First-principles data

InGaZnO$_{4}$ (amorphous, quench rate = 3 K/ps), In atom (bonded to 6 O; 3.35 Å from the defect) at an O vacancy holding two H (charge 0; as two H on metals; the missing O was bonded to 2 In, 1 Ga and 1 Zn; nearest metals Ga at 1.7 Å, Zn at 2.0 Å, In at 2.2 Å, In at 2.6 Å and Zn at 3.3 Å) / LAK on r2SCAN geometries (remark: such values missed their lab check, which had only other elements; a learned potential made the glass) / quadrupole coupling constant C_Q of ¹¹⁵In: 360 MHz